First-principles data

a-SiO2 with a surface OH coverage of 4.1 per nm², reaction O-H* + Hf(NMe2)4 → O-Hf(NMe2)3* + HNMe2 (Hf(NMe2)4 = tetrakis(dimethylamido)hafnium) at a full inhibitor layer of dichlorodimethylsilane (bound by SiMe2Cl2 + H* → SiC2H6Cl* + HCl; 2.8 per nm²), 1.45 nm² surface unit cell | HSE06-D3(BJ)//r2SCAN+rVV10 (remark: not checked against measurements; from a constrained structure, not a true saddle; one patch of a glass that a learned potential made; the slab has a lower form) | transition-state energy (relative to the separated reactants): -0.47 eV | activation barrier (from the adsorbed state): 0.28 eV
bare TiN(100) slab, reaction [CH3O]* + Mo(NtBu)2(NMe2)2 → NMe2* + [CH3O]Mo(NtBu)2(NMe2) (Mo(NtBu)2(NMe2)2 = bis(tert-butylimido)bis(dimethylamido)molybdenum) at a full inhibitor layer of trimethoxy(propyl)silane (bound by Si(nPr)(OMe)3 → SiC5H13O2* + CH3O*; 1.7 per nm²), 1.78 nm² surface unit cell | rev-vdW-DF2//r2SCAN+rVV10 (remark: not checked against measurements; a higher saddle may lie on the way; an unconfirmed saddle) | transition-state energy (relative to the separated reactants): 1.41 eV
W(110) (clean surface), reaction MoCl5 → MoCl4* + Cl* at a full inhibitor layer of methanesulfonic acid (bound by MeSO3H → CH3SO3* + ½ H2; 6.1 per nm²), 1.48 nm² surface unit cell | optB88-vdW//r2SCAN+rVV10 (remark: not checked against measurements; from a constrained structure, not a true saddle) | transition-state energy (relative to the separated reactants): 2.76 eV | shift of the transition-state energy by the inhibitor (inhibited less uninhibited surface, each at its best site): 8.76 eV
amorphous Al2O3 with 7.2 OH per nm², reaction O-[C4H12NSi]* + Mo(NMe2)4 → O-Mo(NMe2)3* + [C4H12NSi]NMe2 (Mo(NMe2)4 = tetrakis(dimethylamido)molybdenum) at a full inhibitor layer of bis(dimethylamino)dimethylsilane (bound by SiMe2(NMe2)2 + H* → SiC4H12N* + C2H7N; 1.8 per nm²), less one molecule per cell,, 1.11 nm² cell | HSE06-D3(BJ)//r2SCAN+rVV10 (remark: not checked against measurements; from a constrained structure, not a true saddle; one patch of a glass that a learned potential made; the slab has a lower form; the true top may be higher) | transition-state energy (relative to the separated reactants): 1.19 eV
β-Si3N4(0001) surface with OH and NH densities of 6.0 and 6.0 nm⁻², respectively, reaction O-[C3H9Si]* + HfCl4 → O-HfCl3* + [C3H9Si]Cl at a full inhibitor layer of (dimethylamino)trimethylsilane (bound by SiMe3(NMe2) + H* → SiC3H9* + C2H7N; 2.0 per nm²), less one molecule per cell,, 1.50 nm² surface unit cell | HSE06-D3(BJ)//r2SCAN+rVV10 (remark: not checked against measurements; the slab has a lower form) | transition-state energy (relative to the separated reactants): 1.40 eV | activation barrier (from the adsorbed state): 3.41 eV | reaction energy (from the separated reactants to the adsorbed products): -0.44 eV | reaction energy (from the separated reactants to the separated products): 0.32 eV
Mo(110) (clean surface), reaction Mo(CO)6 → Mo(CO)5* + CO* at a full inhibitor layer of methanesulfonic acid (bound by MeSO3H → CH3SO3* + ½ H2; 5.9 per nm²), 1.54 nm² surface unit cell | r2SCAN+rVV10 (remark: not checked against measurements; from a constrained structure, not a true saddle; the inhibitors move aside, over an unknown barrier) | transition-state energy (relative to the separated reactants): 5.81 eV | activation barrier (from the adsorbed state): 6.30 eV | shift of the transition-state energy by the inhibitor (inhibited less uninhibited surface, each at its best site): 11.12 eV
borophosphosilicate glass with three B and two P to 14 Si (modelled as Si28B6P4O75), reaction P-O + H2 → P-H + H-O of one molecule with one P-O bond, mean over 3 typical bonds | rev-vdW-DF2 on r2SCAN+rVV10 geometries (remark: barely checked against measurements; the glass is a bond-switching model; probably about 0.2 eV too low, to judge by coupled cluster on molecules; the H passes by way of another atom; at some sites a higher saddle may lie on the way) | transition-state energy (relative to the free gas and the empty glass): 2.14 eV | activation barrier (from the molecule's lowest state beside the bond): 2.09 eV
Ru(0001) (clean surface), reaction CoCp(CO)2 → Co(C5H5)(CO)* + CO* (CoCp(CO)2 = dicarbonyl(cyclopentadienyl)cobalt) at a full inhibitor layer of acetylacetone (enol) (bound by Hacac → C5H7O2* + ½ H2; 2.5 per nm²), 1.57 nm² surface unit cell | r2SCAN+rVV10 (remark: not checked against measurements; the inhibitors move aside, over an unknown barrier; the top may be a constrained point on the way into the layer) | transition-state energy (relative to the separated reactants): 0.19 eV
hydrogenated amorphous silicon, with 10% H (modelled as H12Si108), reaction Si-Si + HF → Si-F + H-Si of one molecule with one Si-Si bond, mean over 2 typical bonds | rev-vdW-DF2 on r2SCAN+rVV10 geometries (remark: barely checked against measurements; a learned potential made the glass; some cells of the glass have a lower form; probably about 0.2 eV too low, to judge by coupled cluster on molecules; many such bonds gave no path) | transition-state energy (relative to the free gas and the empty glass): 1.31 eV
Cu(111) (clean surface), reaction Ta(NMe2)5 → Ta(NMe2)4* + NMe2* (Ta(NMe2)5 = pentakis(dimethylamido)tantalum) at a full inhibitor layer of butanethiol (bound by BuSH → C4H9S* + ½ H2; 6.1 per nm²), less one molecule per cell,, 1.48 nm² surface unit cell | rev-vdW-DF2//r2SCAN+rVV10 (remark: not checked against measurements; a surface atom is drawn up, over an unknown barrier; an unconfirmed saddle) | transition-state energy (relative to the separated reactants): 2.33 eV | activation barrier (from the adsorbed state): 2.82 eV | shift of the transition-state energy by the inhibitor (inhibited less uninhibited surface, each at its best site): 1.97 eV
a-HfO2 with a surface OH coverage of 6.7 per nm², reaction [C4H10N]* + HfCp(NMe2)3 → NMe2* + [C4H10N]Hf(C5H5)(NMe2)2 (HfCp(NMe2)3 = (cyclopentadienyl)tris(dimethylamido)hafnium) at a full inhibitor layer of butylamine (bound by BuNH2 + OH* → C4H10N* + H2O; 4.2 per nm²), less one molecule per cell,, 1.19 nm² surface unit cell | rev-vdW-DF2//r2SCAN+rVV10 (remark: not checked against measurements; from a constrained structure, not a true saddle; one patch of a glass that a learned potential made; the constraint may raise the top) | transition-state energy (relative to the separated reactants): 0.75 eV | activation barrier (from the adsorbed state): 1.47 eV
a-Ta2O5 with a surface OH coverage of 4.7 per nm², reaction O-H* + Ru(tmm)(CO)3 → O-Ru(CO)3(tmm·H)* (Ru(tmm)(CO)3 = tricarbonyl(trimethylenemethane)ruthenium) at a full inhibitor layer of acetylacetone (enol) (bound by Hacac + OH* → C5H7O2* + H2O; 3.1 per nm²), less one molecule per cell,, 1.27 nm² surface unit cell | r2SCAN+rVV10 (remark: not checked against measurements; one patch of a glass that a learned potential made; the slab has a lower form) | transition-state energy (relative to the separated reactants): 0.33 eV | activation barrier (from the adsorbed state): 1.20 eV | shift of the transition-state energy by the inhibitor (inhibited less uninhibited surface, each at its best site): 0.08 eV | reaction energy (from the separated reactants to the adsorbed products): -0.62 eV
amorphous TiO2 with 4.1 OH per nm², reaction O-H* + TiCl4 → O-TiCl3* + HCl at a full inhibitor layer of aniline (bound by aniline + OH* → C6H6N* + H2O; 2.7 per nm²), less one molecule per cell,, 1.46 nm² cell | r2SCAN+rVV10 (remark: not checked against measurements; one patch of a glass that a learned potential made) | transition-state energy (relative to the separated reactants): -0.96 eV | activation barrier (from the adsorbed state): 0.98 eV | shift of the transition-state energy by the inhibitor (inhibited less uninhibited surface, each at its best site): 0.11 eV | reaction energy (from the separated reactants to the adsorbed products): -1.14 eV | reaction energy (from the separated reactants to the separated products): -0.77 eV
monoclinic-phase ZrO2(-111) with no adsorbates, reaction Hf(NEtMe)4 → Hf(NEtMe)3* + NEtMe* (dissociative adsorption), surface cell area 1.33 nm² | r2SCAN+rVV10 (remark: this method missed its lab check on barriers; a lower path may exist; crowded by its periodic images) | transition-state energy (relative to the separated reactants): -2.63 eV | reverse barrier: 0.29 eV